At the r²SCAN on r²SCAN+rVV10 geometries level, the reaction Ge-Se + HCl → Ge-Cl + H-Se of one molecule with one Ge-Se bond in amorphous GeSe (lowest found in a search over such bonds) (remark: barely checked against measurements; a learned potential made the glass; probably about 0.2 eV too low, to judge by coupled cluster on molecules; the molecule may have easier ways to react; the attacked bond doesn't fully break) shows a transition-state energy (relative to the free gas and the empty glass) of 0.52 eV. According to DD-r²SCAN, Zn on Ga's site next to a vacancy of Ga in wurtzite GaN in P63mc (net spin 2 μB at charge 0 and 3 μB at charge -1, in a metastable form at charge 0) (remark: the same atoms are lower as another defect; may be a broken-symmetry spin state; the spin is unsure; such values missed their lab check) has a relaxation energy (charge 0, from the geometry of charge -1) of 0.60 eV, a Huang Rhys factor (charge 0, from the geometry of charge -1) of 15, an effective phonon energy (charge 0, along the 0/-1 configuration coordinate) of 34 meV, a relaxation energy (charge -1, from the geometry of charge 0) of 0.47 eV, a Huang Rhys factor (charge -1, from the geometry of charge 0) of 12 and an effective phonon energy (charge -1, along the 0/-1 configuration coordinate) of 32 meV. According to DD-RSH-CAM, the Ag interstitial (Ag$_{i}$) in B1 lead sulfide has a distance from the Ag atom to its nearest neighbour, S (charge +1) of 2.64 Å. At the rev-vdW-DF2 level, the reaction Ru(CH2CHCHCH2)(PhEt)* → Ru(cyclo[C(CH2CH2)CHCHCHCHCH])(CH2CHCHCH2)* + H* on Ru(10-15) precovered with 5.9 CO per nm² (1.69 nm² cell, PhEt: ethylbenzene) (remark: this method missed its lab check on clean surfaces' barriers; any barrier to entering the layer is left out) shows an energy of the transition state relative to the gas-phase reactant of -2.90 eV. According to HSE, H_i defect in amorphous Sn-Zn oxide, cation ratio Sn:Zn = 1:2 (mean over sites) (remark: a learned potential made the glass; not checked against measurements; in r2SCAN it would probably ionise first at some sites) has a lowest single-hop barrier (charge -1, H moves among the metals) of 0.98 eV. According to HSE06 on r²SCAN geometries, a Ga atom (bonded to 4 O; 2.61 Å from the defect) at an O vacancy (charge +2; the missing O was bonded to 1 Ga and 3 Zn; nearest metals Zn at 2.0 Å, Zn at 2.4 Å, Zn at 2.6 Å, Ga at 2.6 Å and Zn at 3.0 Å) in amorphous Ga-Zn-O with Ga:Zn = 1:5 (remark: such values missed their lab check; a learned potential made the glass) has a quadrupole coupling C_Q of ⁷¹Ga of 26.5 MHz. At the DD-r²SCAN level, the C-Nb pair (C$_{O}$–Nb$_{Zr}$) in m-zirconia (in its lowest form at each charge) (remark: not checked against measurements) shows a relaxation volume (charge -2, Fermi level at the valence band top) of 7.7 Å³ and a relaxation volume (charge -2, Fermi level at the conduction band bottom) of 7.1 Å³. According to r²SCAN with HSE06 band edges, a Gd atom occupying a Nb lattice site (Gd$_{Nb}$) in trigonal lithium niobate (remark: a further charge may be stable) has a highest stable charge of 4 e and a lowest stable charge of -2 e.